Relaxed structures from a DFT study of these cases:
- Mg on Ga's site with added H near the interface of amorphous HfO2 on amorphous InGaZnO4
- Mg on Ga's site near the interface of amorphous HfO2 on amorphous InGaZnO4

They can include metastable forms and reference structures, such as a clean host or a free molecule. Learned potentials proposed many of the starting structures, and made any amorphous part.

A periodic cell (Ga19Hf40In20MgO160Zn20, charge -1), relaxed in r2SCAN:
260
Lattice="11 0 0 0 11 0 0 0 26.3517" pbc="T T T"
O 7.869 1.054 0.055
O 6.055 8.394 0.102
In 1.728 9.314 0.229
O 4.381 5.709 0.43
O 5.185 0.082 0.46
Ga 0.867 4.344 0.709
O 3.443 8.268 0.667
In 9.527 2.165 0.892
O 10.372 5.598 0.883
Zn 5.247 2.023 0.993
O 0.212 7.965 1.117
O 7.622 9.788 1.531
Zn 6.984 7.496 1.586
O 7.181 5.421 1.703
In 4.854 9.57 1.824
O 0.75 10.299 1.841
In 1.884 1.049 1.904
In 9.697 9.572 1.856
O 0.755 2.851 1.978
O 1.849 5.376 1.968
Zn 7.272 0.599 2.09
O 3.663 2.161 2.184
Ga 8.997 5.516 2.241
In 3.651 6.606 2.206
O 8.79 7.464 2.298
O 6.628 2.421 2.355
Ga 0.662 6.776 2.468
O 9.266 0.854 2.644
O 9.227 3.663 2.646
O 5.375 7.753 2.779
O 3.208 10.457 2.817
Zn 2.958 3.782 2.886
Zn 6.209 4.204 2.95
O 1.993 7.833 3.127
O 5.849 10.861 3.421
O 4.507 4.897 3.457
O 10.467 5.937 3.633
Ga 1.625 9.626 3.573
Zn 4.238 0.949 3.708
In 0.109 3.851 3.791
Zn 8.159 2.455 3.872
O 10.342 9.304 3.916
O 1.227 0.639 4.085
O 7.689 5.999 4.534
In 9.138 7.619 4.518
In 10.195 0.387 4.601
O 2.003 4.027 4.567
In 5.821 7.206 4.755
O 3.71 6.87 4.946
Ga 6.828 10.404 4.887
O 6.761 3.311 5.003
O 7.309 8.678 4.982
O 8.166 0.707 5.237
O 10.199 2.649 5.196
O 3.755 1.75 5.38
O 2.1 9.467 5.42
In 3.655 4.85 5.537
Ga 7.282 4.825 5.907
In 2.037 0.637 6.085
Zn 5.425 2.187 6.093
Ga 3.034 8.056 6.135
O 5.659 5.633 6.31
O 5.982 0.104 6.384
O 9.932 7.533 6.462
O 10.972 10.742 6.483
O 4.779 8.518 6.748
Zn 0.407 8.805 6.782
Ga 10.64 3.074 6.951
Ga 7.744 1.006 7.118
O 0.095 4.792 7.398
O 8.367 4.891 7.393
O 1.828 7.439 7.355
O 3.299 4.511 7.542
O 1.015 1.936 7.59
Ga 9.775 6.116 7.579
Ga 4.878 10.177 7.556
O 6.49 2.311 7.692
Zn 5.575 6.992 7.726
O 3.135 10.756 7.709
O 9.214 2.165 7.76
Zn 1.76 5.627 8.093
O 8.457 10.588 8.06
In 10.409 0.397 8.425
O 7.23 7.285 8.655
O 0.614 9.556 8.825
In 7.833 3.483 8.99
O 5.726 10.514 9.138
Zn 2.049 2.238 9.156
Ga 4.262 4.517 9.203
O 4.553 6.407 9.242
O 10.286 6.72 9.305
In 7.561 9.202 9.284
Ga 2.398 9.981 9.268
Zn 5.555 1.485 9.472
O 3.941 2.681 9.499
O 3.663 8.861 9.895
O 6.109 4.422 9.969
O 2.381 5.444 10.059
Ga 10.919 8.371 10.082
O 7.353 1.846 10.21
O 2.27 0.458 10.32
O 10.224 0.906 10.403
O 9.266 3.936 10.449
In 6.357 6.56 10.533
Ga 3.181 7.167 10.498
O 9.304 9.077 10.613
Ga 9.702 5.687 10.734
O 1.374 2.767 10.928
O 1.401 7.928 11.082
O 6.601 8.709 11.108
Mg 4.993 9.982 11.059
In 8.462 0.556 11.356
O 5.252 1.124 11.543
Zn 0.747 0.6 11.604
In 3.376 1.911 11.607
Ga 1.694 4.451 11.578
O 8.214 6.331 11.578
Zn 6.404 2.821 11.839
O 0.038 5.268 11.911
O 4.558 6.757 11.862
O 3.45 3.989 12.119
In 9.805 3.212 12.396
In 8.487 8.366 12.503
O 0.324 9.969 12.594
O 4.245 9.538 12.78
O 7.939 2.075 12.889
Ga 4.485 5.238 12.866
Ga 1.04 8.323 12.963
O 8.143 10.444 13.044
O 6.135 4.376 13.112
O 10.728 1.552 13.188
O 2.567 1.017 13.306
O 10.361 7.487 13.348
Zn 5.458 8.272 13.381
O 2.001 6.701 13.455
O 1.149 3.908 13.593
Zn 7.705 5.673 13.606
O 7.11 7.496 13.765
O 9.377 4.573 13.949
Zn 10.213 10.681 13.933
Hf 0.213 5.719 14.101
Zn 3.27 10.33 14.144
Hf 1.372 2.123 14.451
Hf 7.41 0.928 14.623
O 4.257 5.51 14.7
O 1.823 8.839 14.768
O 5.631 2.224 15.063
Hf 2.981 7.127 15.263
O 4.699 8.198 15.304
Hf 5.648 4.208 15.373
O 8.939 10.843 15.42
O 0.634 0.305 15.528
O 7.332 5.148 15.623
O 8.406 2.326 15.713
O 6.068 10.81 15.735
O 2.846 2.596 15.839
O 1.642 5.639 15.829
O 0.047 2.785 15.934
O 10.185 5.994 15.892
O 3.318 10.724 16.056
Hf 9.174 4.247 16.16
Hf 4.499 1.245 16.514
Hf 9.976 1.134 16.574
Hf 5.817 9.013 16.747
Hf 1.296 9.726 16.696
O 7.505 8.039 16.91
O 2.392 7.838 17.147
O 10.786 8.249 17.125
O 5.375 4.263 17.324
Hf 0.582 6.398 17.423
Hf 1.746 3.342 17.466
O 10.874 4.333 17.647
O 10.451 10.59 17.843
O 8.296 4.614 17.936
O 5.074 7.387 17.906
O 5.83 1.454 18.035
Hf 6.726 6.091 18.135
Hf 9.024 8.748 18.127
O 9.31 1.981 18.302
O 3.451 2.27 18.259
O 2.236 10.253 18.348
O 5.085 9.904 18.514
O 2.101 5.13 18.551
O 7.942 10.394 18.569
O 1.009 1.969 18.654
Hf 3.527 8.489 18.997
Hf 5.199 3.204 19.136
O 8.096 7.174 19.184
Hf 9.807 3.788 19.289
O 10.576 6.116 19.312
Hf 9.64 0.429 19.64
Hf 6.286 0.233 19.734
Hf 2.535 0.833 19.671
O 5.824 5.282 19.69
O 1.651 7.764 19.694
O 9.959 8.883 19.981
O 6.825 2.497 20.154
O 4.538 1.259 20.368
Hf 1.373 5.757 20.362
O 8.615 4.785 20.531
O 0.481 0.16 20.609
O 2.974 9.916 20.614
O 0.41 4.025 20.717
O 4.25 7.585 20.65
O 9.66 2.213 20.765
O 4.147 3.819 20.779
O 8.085 0.167 20.927
Hf 9.248 6.703 20.894
Hf 0.778 9.111 21.033
O 2.251 1.984 21.38
O 5.965 9.908 21.439
Hf 4.666 5.708 21.575
Hf 7.529 3.528 21.722
O 0.151 7.012 21.752
Hf 0.36 2.237 21.864
O 7.885 7.822 21.853
O 2.539 5.919 21.979
Hf 4.165 9.211 22.243
Hf 4.111 2.322 22.307
O 6.505 5.193 22.274
Hf 7.881 9.771 22.392
O 2.064 8.677 22.602
O 10.053 9.542 22.569
O 4.014 0.213 22.833
O 6.147 2.412 22.866
O 8.95 5.642 22.861
O 5.078 7.375 23.085
O 4.142 4.279 23.203
O 8.697 2.894 23.259
O 0.592 0.809 23.446
Hf 1.521 6.947 23.441
O 0.39 3.393 23.514
Hf 7.241 6.714 23.552
O 8.501 0.111 24.012
O 7.244 8.755 24.115
O 3.248 2.112 24.285
Hf 9.674 4.422 24.345
Hf 10.385 10.411 24.368
O 3.951 9.257 24.506
O 6.108 0.303 24.558
Hf 7.295 1.994 24.574
O 0.088 6.015 24.603
O 2.947 6.33 24.697
Hf 4.112 0.234 24.859
O 5.887 5.826 24.879
O 0.6 8.626 24.884
Hf 1.187 2.058 24.994
Hf 3.993 4.343 25.167
O 8.478 6.348 25.262
Hf 4.577 7.41 25.311
O 8.222 3.607 25.612
O 5.559 3.057 25.719
Hf 7.259 10.024 25.787
O 10.78 0.804 25.916
O 10.732 3.341 25.92
Hf 10.146 7.271 25.869
O 9.29 9.25 25.908
O 2.249 3.687 25.997
O 2.372 0.383 26.104
Zn 6.836 4.827 26.255

A periodic cell (Ga19Hf40In20MgO160Zn20, net moment 1 μB), relaxed in r2SCAN:
260
Lattice="11 0 0 0 11 0 0 0 26.3517" pbc="T T T"
O 7.877 1.052 0.059
O 6.058 8.402 0.108
In 1.73 9.32 0.234
O 4.389 5.712 0.432
O 5.188 0.09 0.465
Ga 0.88 4.344 0.719
O 3.444 8.271 0.667
In 9.536 2.169 0.889
O 10.388 5.605 0.889
Zn 5.24 2.03 0.992
O 0.215 7.97 1.123
O 7.635 9.784 1.534
Zn 6.985 7.505 1.595
O 7.19 5.432 1.688
In 4.85 9.57 1.82
In 1.89 1.05 1.907
In 9.703 9.567 1.861
O 0.752 10.302 1.851
O 0.761 2.852 1.989
O 1.853 5.372 1.989
Zn 7.271 0.603 2.07
O 3.665 2.163 2.196
Ga 9.004 5.519 2.236
In 3.649 6.604 2.202
O 8.791 7.462 2.311
O 6.624 2.429 2.356
Ga 0.662 6.777 2.476
O 9.232 3.671 2.648
O 9.259 0.872 2.652
O 5.367 7.752 2.789
O 3.212 10.454 2.83
Zn 2.961 3.783 2.906
Zn 6.194 4.218 2.894
O 1.997 7.833 3.134
O 5.854 10.865 3.405
O 4.518 4.893 3.472
O 10.469 5.939 3.644
Ga 1.631 9.624 3.581
Zn 4.241 0.949 3.711
Zn 8.148 2.453 3.844
In 0.11 3.853 3.798
O 10.333 9.301 3.928
O 1.235 0.623 4.098
O 7.671 5.987 4.535
In 9.126 7.61 4.52
In 10.198 0.386 4.596
O 2.003 4.008 4.593
In 5.797 7.178 4.759
Ga 6.836 10.382 4.855
O 6.785 3.264 5.04
O 3.687 6.824 4.97
O 7.29 8.653 4.994
O 8.172 0.677 5.236
O 10.213 2.636 5.203
O 3.751 1.745 5.391
O 2.082 9.441 5.444
In 3.656 4.806 5.57
Ga 7.274 4.807 5.896
In 2.032 0.631 6.092
Zn 5.439 2.163 6.073
Ga 3.009 8.016 6.144
O 5.646 5.594 6.33
O 5.978 0.084 6.351
O 9.92 7.525 6.472
O 10.967 10.748 6.494
O 4.761 8.47 6.755
Zn 0.396 8.803 6.764
Ga 10.643 3.054 6.952
Ga 7.741 0.976 7.091
O 0.084 4.77 7.418
O 8.352 4.885 7.393
O 1.813 7.418 7.387
Ga 4.879 10.145 7.506
O 1.012 1.925 7.622
O 3.296 4.479 7.6
Ga 9.771 6.101 7.579
O 6.47 2.253 7.717
Zn 5.561 6.951 7.745
O 3.151 10.759 7.716
O 9.197 2.159 7.763
Zn 1.749 5.602 8.096
O 8.456 10.59 8.078
In 10.403 0.388 8.44
O 7.223 7.249 8.668
O 0.604 9.545 8.823
In 7.821 3.465 8.939
O 5.75 10.455 9.084
Zn 2.055 2.223 9.179
Ga 4.215 4.508 9.285
O 4.565 6.386 9.3
O 10.283 6.681 9.316
In 7.596 9.163 9.266
Ga 2.384 9.981 9.252
Zn 5.524 1.413 9.438
O 3.971 2.643 9.567
O 3.625 8.834 9.889
O 6.126 4.432 10.059
O 2.396 5.405 10.1
Ga 10.927 8.335 10.064
O 2.225 0.443 10.319
O 7.197 1.922 10.273
O 10.135 0.935 10.409
O 9.134 3.937 10.514
Ga 3.154 7.147 10.513
In 6.369 6.574 10.567
O 9.319 9.046 10.592
Ga 9.675 5.675 10.755
Mg 4.998 9.863 10.93
O 1.408 2.743 10.962
O 1.393 7.904 11.094
O 6.61 8.687 11.107
In 8.358 0.634 11.362
O 5.177 0.793 11.49
Zn 0.689 0.622 11.575
In 3.415 1.862 11.626
Ga 1.715 4.416 11.642
O 8.221 6.363 11.625
Zn 6.654 3.258 11.734
O 0.019 5.216 11.915
O 4.534 6.845 11.927
O 3.526 3.979 12.111
In 9.826 3.24 12.44
In 8.542 8.418 12.499
O 0.297 9.976 12.579
O 4.371 9.71 12.788
O 7.911 2.169 12.874
Ga 4.462 5.291 12.901
Ga 1.028 8.337 12.968
O 8.12 10.497 13.03
O 6.168 4.537 13.148
O 10.754 1.574 13.19
O 2.613 1.029 13.341
O 10.375 7.487 13.364
Zn 5.523 8.337 13.374
O 2.007 6.713 13.464
O 1.202 3.93 13.596
Zn 7.755 5.788 13.705
O 7.179 7.614 13.813
Zn 10.223 10.719 13.933
O 9.387 4.602 13.986
Hf 0.22 5.729 14.13
Zn 3.252 10.34 14.184
Hf 1.397 2.135 14.471
Hf 7.402 0.974 14.617
O 4.247 5.523 14.735
O 1.864 8.887 14.725
O 5.636 2.264 15.052
O 4.699 8.252 15.212
Hf 2.987 7.145 15.27
Hf 5.669 4.241 15.389
O 8.944 10.887 15.399
O 0.651 0.329 15.525
O 8.402 2.364 15.712
O 7.339 5.215 15.676
O 6.079 10.844 15.719
O 1.638 5.667 15.832
O 2.854 2.617 15.852
O 0.051 2.81 15.923
O 10.188 6.021 15.911
O 3.348 10.738 16.087
Hf 9.188 4.268 16.194
Hf 4.514 1.281 16.523
Hf 9.98 1.161 16.571
Hf 5.811 9.039 16.727
Hf 1.293 9.753 16.718
O 7.501 8.081 16.909
O 2.391 7.876 17.127
O 10.793 8.272 17.124
O 5.376 4.263 17.323
Hf 0.589 6.423 17.444
Hf 1.76 3.363 17.485
O 10.882 4.349 17.651
O 5.057 7.395 17.834
O 10.471 10.615 17.828
O 5.841 1.467 18.034
O 8.301 4.626 17.958
Hf 6.741 6.11 18.122
Hf 9.028 8.771 18.129
O 9.324 2.001 18.299
O 3.463 2.288 18.268
O 2.233 10.271 18.358
O 5.109 9.904 18.506
O 2.11 5.155 18.552
O 7.964 10.426 18.566
O 1.019 1.991 18.663
Hf 3.537 8.505 18.996
Hf 5.215 3.218 19.147
O 8.105 7.19 19.175
Hf 9.823 3.8 19.305
O 10.582 6.128 19.316
Hf 9.655 0.444 19.642
Hf 6.302 0.246 19.741
Hf 2.551 0.85 19.682
O 5.831 5.303 19.673
O 1.657 7.777 19.678
O 9.969 8.914 19.972
O 6.84 2.506 20.157
O 4.553 1.271 20.369
Hf 1.383 5.774 20.373
O 8.626 4.795 20.539
O 0.497 0.175 20.612
O 4.265 7.594 20.631
O 2.995 9.927 20.607
O 0.426 4.04 20.723
O 9.675 2.224 20.768
O 4.164 3.832 20.784
O 8.101 0.179 20.928
Hf 9.255 6.71 20.899
Hf 0.785 9.125 21.032
O 2.265 1.999 21.385
O 5.979 9.921 21.435
Hf 4.677 5.723 21.576
Hf 7.54 3.535 21.73
O 0.161 7.027 21.748
O 7.893 7.832 21.85
Hf 0.374 2.245 21.872
O 2.553 5.939 21.981
Hf 4.178 9.225 22.243
Hf 4.124 2.334 22.315
O 6.516 5.202 22.27
Hf 7.894 9.781 22.392
O 2.075 8.691 22.595
O 10.066 9.551 22.566
O 4.027 0.222 22.835
O 6.16 2.419 22.871
O 8.962 5.653 22.864
O 5.085 7.384 23.077
O 4.151 4.288 23.205
O 8.708 2.902 23.264
O 0.604 0.817 23.449
Hf 1.532 6.965 23.448
O 0.403 3.401 23.519
Hf 7.252 6.721 23.551
O 8.512 0.116 24.013
O 7.254 8.759 24.115
O 3.259 2.119 24.291
Hf 9.688 4.426 24.348
Hf 10.396 10.418 24.369
O 3.96 9.264 24.504
O 6.119 0.305 24.563
Hf 7.305 1.996 24.579
O 0.098 6.023 24.601
O 2.954 6.34 24.7
Hf 4.121 0.239 24.863
O 5.894 5.837 24.875
O 0.612 8.631 24.884
Hf 1.199 2.064 25
Hf 4.004 4.348 25.171
O 8.487 6.345 25.266
Hf 4.584 7.419 25.31
O 8.241 3.603 25.622
O 5.571 3.062 25.72
Hf 7.27 10.024 25.788
O 10.79 0.81 25.919
O 10.747 3.348 25.925
Hf 10.156 7.274 25.869
O 9.3 9.252 25.905
O 2.263 3.689 26.008
O 2.38 0.387 26.11
Zn 6.86 4.841 26.237

A periodic cell (Ga19Hf40In20MgO160Zn20, charge +1), relaxed in r2SCAN:
260
Lattice="11 0 0 0 11 0 0 0 26.3517" pbc="T T T"
O 7.868 1.037 0.085
O 6.066 8.398 0.112
In 1.732 9.316 0.232
O 4.4 5.714 0.431
O 5.195 0.093 0.465
Ga 0.886 4.349 0.716
O 3.45 8.269 0.664
In 9.537 2.179 0.892
O 10.385 5.602 0.886
Zn 5.234 2.04 0.991
O 0.215 7.969 1.122
Zn 6.988 7.509 1.602
O 7.621 9.788 1.553
O 7.19 5.429 1.695
In 4.846 9.571 1.817
In 1.891 1.055 1.907
In 9.713 9.576 1.856
O 0.764 10.301 1.852
O 0.762 2.856 1.988
O 1.86 5.379 1.984
Zn 7.264 0.611 2.054
O 3.668 2.168 2.193
Ga 9.009 5.516 2.235
In 3.658 6.606 2.21
O 8.788 7.466 2.296
O 6.639 2.427 2.356
Ga 0.67 6.783 2.477
O 9.251 0.853 2.641
O 9.229 3.666 2.651
O 5.373 7.76 2.79
O 3.224 10.463 2.836
Zn 2.962 3.786 2.904
Zn 6.213 4.216 2.926
O 2.005 7.84 3.128
O 5.874 10.89 3.39
O 4.524 4.888 3.471
O 10.465 5.944 3.634
Ga 1.643 9.629 3.58
Zn 4.247 0.959 3.712
In 0.112 3.856 3.797
Zn 8.171 2.455 3.881
O 10.327 9.298 3.92
O 1.233 0.627 4.094
O 7.667 5.992 4.53
In 9.125 7.613 4.521
In 10.199 0.377 4.598
O 2.004 4.016 4.588
In 5.796 7.196 4.769
Ga 6.842 10.393 4.853
O 6.775 3.275 5.042
O 3.688 6.833 4.957
O 7.294 8.665 4.982
O 8.173 0.688 5.238
O 10.196 2.642 5.193
O 3.751 1.75 5.389
O 2.091 9.45 5.438
In 3.655 4.818 5.566
Ga 7.27 4.821 5.899
In 2.036 0.629 6.091
Zn 5.431 2.166 6.09
Ga 3.012 8.022 6.139
O 5.646 5.61 6.332
O 5.979 0.084 6.35
O 9.916 7.524 6.472
O 10.969 10.742 6.491
O 4.766 8.47 6.754
Zn 0.394 8.8 6.771
Ga 10.634 3.056 6.945
Ga 7.735 0.966 7.104
O 0.076 4.771 7.42
O 8.344 4.893 7.397
O 1.813 7.426 7.38
Ga 4.885 10.144 7.514
O 1.004 1.927 7.607
O 3.291 4.503 7.592
Ga 9.767 6.106 7.584
O 6.453 2.241 7.738
O 3.156 10.756 7.717
O 9.188 2.16 7.755
Zn 5.558 6.957 7.758
Zn 1.74 5.611 8.092
O 8.458 10.579 8.08
In 10.403 0.388 8.434
O 7.216 7.256 8.692
O 0.599 9.544 8.825
In 7.831 3.47 8.941
O 5.762 10.445 9.091
Zn 2.042 2.231 9.166
Ga 4.205 4.513 9.279
O 4.568 6.387 9.315
O 10.271 6.694 9.32
In 7.583 9.169 9.289
Ga 2.381 9.983 9.251
Zn 5.538 1.431 9.468
O 3.954 2.657 9.539
O 3.623 8.845 9.905
O 6.126 4.415 10.064
O 2.387 5.423 10.095
Ga 10.916 8.346 10.071
O 2.209 0.45 10.31
O 7.249 1.907 10.257
O 10.153 0.937 10.402
O 9.141 3.947 10.514
Ga 3.152 7.156 10.518
In 6.37 6.555 10.576
O 9.303 9.059 10.607
Ga 9.674 5.685 10.76
O 1.4 2.758 10.949
Mg 4.983 9.898 10.952
O 1.384 7.911 11.1
O 6.581 8.675 11.155
In 8.392 0.622 11.372
O 5.159 0.857 11.394
Zn 0.693 0.612 11.581
In 3.391 1.877 11.61
Ga 1.708 4.43 11.632
O 8.221 6.37 11.64
Zn 6.637 3.221 11.731
O 0.017 5.228 11.921
O 4.538 6.843 11.941
O 3.517 3.988 12.098
In 9.825 3.241 12.436
In 8.553 8.417 12.522
O 0.282 9.97 12.581
O 4.403 9.717 12.819
O 7.907 2.159 12.873
Ga 4.46 5.28 12.904
Ga 1.027 8.336 12.973
O 8.113 10.489 13.037
O 6.167 4.525 13.144
O 10.748 1.57 13.184
O 2.602 1.021 13.326
Zn 5.524 8.325 13.317
O 10.372 7.489 13.377
O 2.006 6.712 13.467
O 1.198 3.927 13.592
Zn 7.748 5.772 13.698
O 7.162 7.607 13.828
Zn 10.233 10.718 13.95
O 9.384 4.598 13.988
Hf 0.221 5.725 14.131
Zn 3.254 10.334 14.175
Hf 1.395 2.133 14.465
Hf 7.405 0.971 14.619
O 4.242 5.507 14.737
O 1.867 8.883 14.725
O 5.636 2.255 15.049
O 4.726 8.229 15.177
Hf 2.99 7.135 15.265
Hf 5.671 4.232 15.387
O 8.944 10.883 15.406
O 0.651 0.324 15.525
O 8.402 2.361 15.715
O 7.339 5.216 15.677
O 6.08 10.841 15.722
O 2.852 2.605 15.848
O 1.64 5.663 15.831
O 0.051 2.806 15.921
O 10.189 6.019 15.912
O 3.355 10.722 16.083
Hf 9.19 4.264 16.191
Hf 4.511 1.273 16.518
Hf 9.981 1.159 16.576
Hf 5.816 9.034 16.71
Hf 1.295 9.749 16.715
O 7.504 8.079 16.908
O 2.396 7.874 17.121
O 10.796 8.271 17.125
O 5.378 4.253 17.32
Hf 0.589 6.419 17.442
Hf 1.761 3.36 17.48
O 10.883 4.346 17.648
O 5.046 7.392 17.801
O 10.471 10.613 17.836
O 5.836 1.457 18.035
O 8.302 4.626 17.957
Hf 6.757 6.1 18.111
Hf 9.034 8.772 18.131
O 9.326 2.004 18.303
O 3.463 2.283 18.265
O 2.238 10.27 18.354
O 2.111 5.152 18.55
O 5.12 9.889 18.502
O 7.968 10.426 18.573
O 1.018 1.99 18.663
Hf 3.531 8.506 18.989
Hf 5.215 3.215 19.142
O 8.107 7.187 19.171
Hf 9.829 3.803 19.308
O 10.584 6.12 19.317
Hf 9.652 0.449 19.645
Hf 6.304 0.24 19.743
Hf 2.547 0.85 19.68
O 5.832 5.305 19.663
O 1.655 7.775 19.675
O 9.968 8.898 19.979
O 6.837 2.501 20.157
O 4.551 1.265 20.368
Hf 1.387 5.77 20.371
O 8.626 4.796 20.54
O 0.494 0.173 20.613
O 4.27 7.592 20.621
O 2.991 9.922 20.605
O 0.43 4.036 20.724
O 9.669 2.23 20.775
O 4.164 3.83 20.778
O 8.1 0.179 20.936
Hf 9.258 6.713 20.896
Hf 0.788 9.122 21.031
O 2.264 1.996 21.386
O 5.978 9.917 21.434
Hf 4.681 5.72 21.566
Hf 7.548 3.526 21.725
O 0.164 7.025 21.748
Hf 0.374 2.245 21.874
O 7.891 7.83 21.85
O 2.558 5.94 21.98
Hf 4.177 9.222 22.238
Hf 4.123 2.332 22.309
O 6.518 5.195 22.266
Hf 7.898 9.78 22.395
O 2.075 8.689 22.598
O 10.056 9.554 22.574
O 4.025 0.219 22.832
O 6.162 2.417 22.876
O 8.964 5.653 22.865
O 5.086 7.376 23.073
O 4.152 4.285 23.197
O 8.703 2.902 23.274
Hf 1.531 6.961 23.445
O 0.601 0.816 23.454
O 0.402 3.401 23.52
Hf 7.254 6.715 23.544
O 8.505 0.115 24.032
O 7.251 8.754 24.116
O 3.263 2.12 24.289
Hf 9.689 4.424 24.353
Hf 10.397 10.42 24.376
O 3.965 9.261 24.502
O 6.115 0.304 24.563
Hf 7.296 1.999 24.579
O 0.096 6.025 24.604
O 2.957 6.336 24.702
Hf 4.117 0.239 24.859
O 5.889 5.828 24.872
O 0.604 8.634 24.887
Hf 1.199 2.066 25.002
Hf 4.004 4.344 25.159
O 8.481 6.335 25.269
Hf 4.583 7.418 25.304
O 8.244 3.59 25.64
O 5.576 3.063 25.72
Hf 7.264 10.02 25.778
O 10.785 0.815 25.926
O 10.752 3.352 25.925
Hf 10.151 7.271 25.872
O 9.293 9.254 25.925
O 2.268 3.689 26.008
O 2.38 0.386 26.108
Zn 6.862 4.843 26.241
